Simulation summary

According to harmonic transition-state theory on rev-vdW-DF2, the decomposition of surface-bound CFO to surface-bound CO and fluorine adatom on Rh(100) (remark: this method missed its lab check on barriers; the saddle is mainly another motion than the bond's breaking) has a base-10 logarithm of the forward reaction rate constant in s⁻¹ at 200 °C of 8.1, a base-10 logarithm of the forward reaction rate constant in s⁻¹ at 300 °C of 9.1, a base-10 logarithm of the forward reaction rate constant in s⁻¹ at 400 °C of 9.9 and a log10 of the reverse rate coefficient in s⁻¹ per surface site at 300 °C, for unit coverages of the reacting species of 1.2.